| compound | space group | system | method | highest long-lived on-site d-electron moment in the paramagnetic (PM) phase [Bohr magnetons] | largest instantaneous d-shell moment m_inst [Bohr magnetons] |
|---|---|---|---|---|---|
| CaV2O5 | P21/m, No. 11 | Sc replacing Ca, 1 in 4 | PBEsol+DMFT | 1.214 | 1.723 |
| LiRuPb2O6 | P21/c, No. 14 | N replacing O (site 3 of 3), 1 in 24 | PBEsol+DMFT | 1.384 | 2.045 |